DFT results

Calculations on the (11-20) surface of SiC (space group R-3m) (7.7 Å film) with PET-OMAD-S (machine-learned potential) yield a surface energy γ of 2.56 J/m2. In experiments on SiC (phase not stated), the mean surface energy is 2.8 J/m² (ceramic).
Calculations on a 2D form of alpha-PtO2 (space group #164) (thickness 1 layer) with rev-vdW-DF2 yield a cleaving energy of 0.37 J/m2.
Calculations on the LiAg2Cd (110) surface (space group #225) (7.0 Å slab) with GGA-PBE yield a surface energy γ of 0.69 J/m2.
Calculations on In2AlGaO6 (space group R3) with WC yield a calculated energy band gap of 2.04 eV.